Compound	Symmetry	Method	Formation energy [eV atom⁻¹]
potassium thallium indium bromide (K2TlIn3Br6)	C2, monoclinic	DFT (PBEsol)	-1.1